DFT results

orthorhombic Ti₂TaWCo₈Ni₄ in Fmm2, No. 42 by PET-OMat-S (machine-learned potential) => volume 12 Å³/atom
tetragonal TaCo₃ in I4/mmm, No. 139, palladium atom occupying a cobalt lattice site (Pd_{Co}) (site 3 of 3), 1 in every 24 substituted by DFT-r2SCAN (remark: doubtful: the cells may be in different spin or electronic states, so their differences needn't come from the stated change) => lattice constant a 3.658 Å, lattice constant c 14.48 Å, mean distance from the doped site to its 12 nearest neighbours 2.630 Å, change in volume per atom 3.332 %
Sn6GaGe8C3 in P1, far pair by DFT-HSE06 (remark: doubtful: it includes the strain energy of another functional's geometry) => interaction energy of the pair (negative for attraction) -0.202 eV
Sc10In3Te3 in P-62m, Al substituting for In, 1 in 6 by r2SCAN+SOC => density of states within about 0.4 eV of the Fermi level 0.778 states/eV per atom
(010)-oriented orthorhombic ZrCoSi surface in Pnma, No. 62, slab thickness = 5.7 Å by r2SCAN+rVV10 => surface energy 2.7 J/m2
trigonal ZrTi₂Pt₉ in P3̄m1, No. 164 by DFT-r2SCAN => density of states within about 0.4 eV of the Fermi level 0.538 states/eV per atom, energy of mixing from TiPt3 and ZrPt3 in the Pm-3m structure 9.452 meV/atom
Cs2AsBr5 in I4mm by HSEsol => theoretical widest gap near the Fermi level 3.464 eV, theoretical gap between filled and empty levels 3.464 eV
BiRhBr₆, freestanding sheet by DFT-PBEsol => ionization energy 6.2 eV
rhombohedral In₆GaPAs₆ in R3m, No. 160 by DFT-PBEsol => theoretical gap between filled and empty levels 0.000 eV
MgRh2In in Fm-3m, Ag substituting for Mg, 12.5% Ag by DFT-PBEsol => density of states within about 0.4 eV of the Fermi level 0.426 states/eV per atom
hexagonal Hf₃C₂Si in P6₃/mmc, No. 194, germanium atom occupying a silicon lattice site (Ge_{Si}), 25% Ge substitution by DFT-PBEsol => density of states within about 0.4 eV of the Fermi level 0.252 states/eV per atom
tetragonal MgHgZn₂Te₄ in I4̄, No. 82, gallium atom occupying a mercury lattice site (Ga_{Hg}), 1 in every 4 substituted by DFT-r2SCAN (remark: doubtful) => net spin moment of the cell 0.500 μB, largest spin moment on one atom 0.135 μB
orthorhombic Ga₂Al₂P₃As in Cmm2, No. 35, neutral aluminum antisite on the arsenic site (Al_{As}), relative to the pure elements, supercell of 32 atoms by DFT-r2SCAN => formation energy 3.8 eV
Co3Ni4Cu in P4mm by SevenNet-l3i5 (machine-learned potential) => formation energy 0.0 eV/atom
Sc3FeC3 in Cmcm, neutral Sc vacancy (site 2 of 2), 28-atom cell by DFT-HSE06 => density of states within about 0.4 eV of the Fermi level 0.265 states/eV per atom, spin polarisation near the Fermi level 21.69 %, net spin moment of the cell 6.927 μB, largest spin moment on one atom 1.781 μB
monoclinic TiPt₄Ni₃Si₈ in Pm, No. 6, cobalt atom occupying a platinum lattice site (Co_{Pt}) (site 2 of 4), 1 in every 8 substituted by DFT-r2SCAN => density of states within about 0.4 eV of the Fermi level 0.381 states/eV per atom
trigonal Pd₇Cu₂ in P3̄1m, No. 162 by DFT-HSE06 => density of states within about 0.4 eV of the Fermi level 0.827 states/eV per atom, shear modulus (Hill average) 37.42 GPa, Young's modulus (Hill average) 104.4 GPa, elastic constant C11 233.0 GPa, elastic constant C12 141.1 GPa, elastic constant C13 120.8 GPa
(101̄0)-oriented rhombohedral Sc₂S₃ surface in R3̄c, No. 167, slab thickness = 3.7 Å by DFT-HSE06 => ionization energy 7.0 eV
tetragonal CrN in I4/mmm, No. 139 by DFT-PBEsol => density of states within about 0.4 eV of the Fermi level 0.546 states/eV per atom, largest spin moment on one atom 2.025 μB; vs observed: CrN (phase not stated): ordered moment 2.36 μB (for Cr, 4.2 K, low-temperature distorted phase, neutron diffraction)
(110)-oriented cubic LaScAgGa surface in F4̄3m, No. 216, slab thickness = 12.6 Å by DFT-r2SCAN => mean distance to the nearest neighbour 2.958 Å, distance between the film's outermost nuclei 10.81 Å, shortest distance between two atoms 2.832 Å
(110)-oriented tetragonal MgPd₅Ag₄ surface in P4/mmm, No. 123, slab thickness = 6.7 Å by DFT-PBEsol (remark: doubtful: the cells may differ in a second way, such as a distortion that only some of them made, so their differences needn't come from the stated change) => density of states within about 0.2 eV of the Fermi level 0.341 states/eV per atom
Pt8Ga in I4/mmm, (100) surface, 8.3 Å film by DFT-HSE06 => density of states within about 0.2 eV of the Fermi level 0.750 states/eV per atom
orthorhombic InGaAl₂P₄ in P222₁, No. 17, neutral vacant indium site (Va_{In}), supercell size: 32 atoms by SCAN => theoretical widest gap near the Fermi level 1.423 eV, theoretical gap between filled and empty levels 0.000 eV
monoclinic In₂Ga₂Se₃Te in Pm, No. 6, freestanding sheet, 1 monolayer by vdW-DF2 => cleavage energy 0.2 J/m2
cubic CaRhCu₄ in F4̄3m, No. 216, neutral vacant rhodium site (Va_{Rh}), supercell size: 24 atoms by DFT-r2SCAN => mean outward shift of the defect site's first shell of neighbours 0.042 Å, largest shift of a host atom 0.093 Å
tetragonal LaIrPdAs₂ in P4/nmm, No. 129 by vdW-DF2 => density of states within about 0.4 eV of the Fermi level 0.462 states/eV per atom
tetragonal PtCo₈ in I4/mmm, No. 139 by DFT-PBEsol => net magnetic moment 1.5 μB/atom
monoclinic Mg₁₅AgSi₈ in Cm, No. 8 by r2SCAN+rVV10 => density of states within about 0.4 eV of the Fermi level 0.217 states/eV per atom
(112̄0)-oriented hexagonal CsRbLa₂O₄ surface in P6̄m2, No. 187, slab thickness = 9.3 Å by DFT-HSE06 => electron affinity 0.7 eV
monoclinic Ga₅Al₂N₅P₂ in Cm, No. 8 by DFT-r2SCAN => lattice constant a 24.08 Å, lattice constant b 3.355 Å, lattice constant c 4.712 Å, density 4.751 g/cm³, mean distance to the nearest neighbour 1.987 Å, β of the conventional cell 101.0 °
Hf3Ti3C2N4 in P3m1, W substituting for Hf (site 3 of 3), 1 in 12 by MACE-MPA-0 (machine-learned potential) => substitution energy 2.4 eV
orthorhombic GaB₇In₄P₈As₄ in Fmm2, No. 42 by DFT-r2SCAN (remark: doubtful: the gap is so narrow that the bands may be crossed or inverted) => theoretical band gap 0.1 eV